Calculated properties

| Formula | Case | Theory | Remark | Stable charge with the Fermi level at the VBM of amorphous InGaZnO4 [e] | Stable charge with the Fermi level at the CBM of amorphous InGaZnO4 [e] |
|---|---|---|---|---|---|
| interstitial O near the interface of amorphous HfO2 on amorphous InGaZnO4 | 4.5 Å into the amorphous InGaZnO4 from interface 2, bonded to 2 O at charge +2, bonded to 1 In + 2 Zn at charge -2 | TASK | one site in one model; shallow levels aren't counted; the defect moves or rebonds away from this site; its depth differs with its charge | 1 | -2 |
| In on Si's site near the interface of amorphous SiO2 on amorphous InGaZnO4 | 5.5 Å into the amorphous SiO2 from interface 1, at a site bonded to 4 O | r²SCAN | one site in one model; shallow levels aren't counted | 0.00 | -1 |